Computed values

1. intermediate of the gas-phase ligand exchange Ir(CH2CHCHCH2)Cp + AlH3 → IrH(CH2CHCHCH2) + AlH2Cp, singlet state, after bond formation but before bond cleavage: ωB97X-D3(BJ) entropy at 298 K and 1 bar relative to the separated reactants -157.6 J/(mol K), Ir-Al distance (additional bond between the two reactants) 2.39 Å, Ir-Al Mayer bond order (additional bond between the two reactants) 0.60, Ir-H distance (additional bond between the two reactants) 1.72 Å, Ir-H Mayer bond order (additional bond between the two reactants) 0.46, total Hirshfeld charge on the first reactant's atoms -0.10 e
2. post-reaction complex of the ligand exchange SiF4 + AlH(CH3)2 → SiHF3 + Al(CH3)2F in the gas phase, spin multiplicity 1: ωB97X-D3(BJ) entropy at 298 K and 1 bar relative to the separated reactants -140.7 J/(mol K), F-Al distance (additional bond between the two reactants) 2.03 Å, F-Al Mayer bond order (additional bond between the two reactants) 0.31, total Hirshfeld charge on the first reactant's atoms -0.14 e
3. pre-reaction complex of the gas-phase protolysis NbCl5 + H2O2 → Nb(OOH)Cl4 + HCl, spin multiplicity 1: ωB97X-D3(BJ) entropy at 298 K and 1 bar relative to the separated reactants -151.0 J/(mol K), total Hirshfeld charge on the first reactant's atoms -0.12 e
4. reactant complex of the gas-phase oxygen transfer Ir(acac)(CO) + N2O → IrO(acac)(CO) + N2, singlet; acac: acetylacetonate: ωB97X-D3(BJ) entropy at 298 K and 1 bar relative to the separated reactants -158.7 J/(mol K), Ir-N distance (shorter additional bond between the two reactants) 2.05 Å, Ir-N Mayer bond order (shorter additional bond between the two reactants) 0.62, Ir-N distance (longer additional bond between the two reactants) 2.10 Å, Ir-N Mayer bond order (longer additional bond between the two reactants) 0.68, total Hirshfeld charge on the first reactant's atoms 0.18 e
5. HfCl4···Si(NH2)4 reactant complex on the gas-phase pathway to Hf(NH2)Cl3 + SiCl(NH2)3, singlet; second reactant: a molecular model of an amino group; surface modeled: silicon nitride: ωB97X-D3(BJ) entropy at 298 K and 1 bar relative to the separated reactants -174.3 J/(mol K), Hf-N distance (additional bond between the two reactants) 2.36 Å, Hf-N Mayer bond order (additional bond between the two reactants) 0.43, total Hirshfeld charge on the first reactant's atoms -0.43 e
6. intermediate of the gas-phase oxidative addition Ru(C2H5)Cp(CO) + H2 → RuH2(C2H5)Cp(CO), singlet state, after bond formation but before bond cleavage: ωB97X-D3(BJ) entropy at 298 K and 1 bar relative to the separated reactants -115.4 J/(mol K), total Hirshfeld charge on the first reactant's atoms 0.00 e
7. product complex of the gas-phase reaction Al(CH3CH(CH3)O)(CH3)2 + SiH(NH2)3 → AlH(CH3CH(CH3)O)(CH3) + Si(CH3)(NH2)3, singlet; second reactant: a molecular model of a hydride on nitride; surface modeled: silicon nitride: ωB97X-D3(BJ) entropy at 298 K and 1 bar relative to the separated reactants -208.6 J/(mol K), Al-N distance (additional bond between the two reactants) 2.02 Å, Al-N Mayer bond order (additional bond between the two reactants) 0.56, total Hirshfeld charge on the first reactant's atoms -0.14 e
8. an intermediate of the gas-phase ligand exchange IrCl3 + Al(CH3)3 → Ir(CH3)Cl2 + Al(CH3)2Cl, triplet, with both the old and the new bonds, off the path: ωB97X-D3(BJ) entropy at 298 K and 1 bar relative to the separated reactants -178.4 J/(mol K), Ir-Al distance (additional bond between the two reactants) 2.70 Å, Ir-Al Mayer bond order (additional bond between the two reactants) 0.24, total Hirshfeld charge on the first reactant's atoms -0.12 e, net spin population on the first reactant's atoms 1.91